crystal  symmetry  system  theory  result
Mg3BN3 (magnesium boronitride)  P4/mmm  (110) slab, 4.4 Å film  HSE06  mean NN distance 1.743 Å; slab thickness between the outermost nuclei 2.307 Å; minimum distance between any two atoms 1.347 Å
(001) AgZn4 surface  C2/m  11.0 Å film  r2SCAN  mean NN distance 2.583 Å; slab thickness between the outermost nuclei 9.656 Å; minimum distance between any two atoms 2.465 Å
RuB2 (ruthenium diboride)  Pmmn  (100) slab, 5.7 Å film  r2SCAN  mean NN distance 1.852 Å; slab thickness between the outermost nuclei 4.126 Å; minimum distance between any two atoms 1.701 Å
(0001) Mg2PdAl surface  P6_3/mmc  4.3 Å film  r2SCAN  mean NN distance 2.641 Å; slab thickness between the outermost nuclei 2.748 Å; minimum distance between any two atoms 2.533 Å
(100) TiPdAu2 surface  Pmmn  9.4 Å film  r2SCAN  mean NN distance 2.677 Å; slab thickness between the outermost nuclei 7.234 Å; minimum distance between any two atoms 2.607 Å
NiWO4  P21/c  (001) surface, 10.0 Å film  r2SCAN  mean NN distance 1.852 Å; slab thickness between the outermost nuclei 9.322 Å; minimum distance between any two atoms 1.777 Å
(101) CaLaCo4As4 surface  P4/mmm  11.1 Å film  PBEsol  mean NN distance 2.394 Å; slab thickness between the outermost nuclei 10.21 Å; minimum distance between any two atoms 2.189 Å
(100) YAuCuSi2 surface  I-4m2  6.1 Å film  r2SCAN  mean NN distance 2.514 Å; slab thickness between the outermost nuclei 4.513 Å; minimum distance between any two atoms 2.342 Å
(10-10) MgScGa surface  P-62m  12.0 Å film  r2SCAN  mean NN distance 2.745 Å; slab thickness between the outermost nuclei 10.76 Å; minimum distance between any two atoms 2.652 Å
(101) MoRh3Zn2 surface  P4/mmm  10.9 Å film  r2SCAN  mean NN distance 2.560 Å; slab thickness between the outermost nuclei 10.16 Å; minimum distance between any two atoms 2.530 Å
(010) Ga3NPSb surface  Cm  3.7 Å film  r2SCAN  mean NN distance 2.056 Å; slab thickness between the outermost nuclei 3.453 Å; minimum distance between any two atoms 1.852 Å
(0001) C40 tantalum digermanide surface  -  6.7 Å film  r2SCAN  mean NN distance 2.630 Å; slab thickness between the outermost nuclei 4.876 Å; minimum distance between any two atoms 2.570 Å
Mg4Pt2GaGe  P-6m2  (11-20) surface, 8.7 Å film  r2SCAN  mean NN distance 2.615 Å; slab thickness between the outermost nuclei 6.936 Å; minimum distance between any two atoms 2.396 Å
(11-20) AgAuAl2O4 surface  P-6m2  4.3 Å film  r2SCAN  mean NN distance 1.865 Å; slab thickness between the outermost nuclei 3.096 Å; minimum distance between any two atoms 1.752 Å
BaLaTe2  R-3m  (11-20) surface, 4.6 Å film  r2SCAN  mean NN distance 3.166 Å; slab thickness between the outermost nuclei 2.642 Å; minimum distance between any two atoms 3.101 Å
SnHgSe2  R3m  2D sheet, 1 layer  r2SCAN+D3(BJ)  mean NN distance 2.674 Å; z_max − z_min of the atomic positions 5.066 Å; lattice parameter a 4.213 Å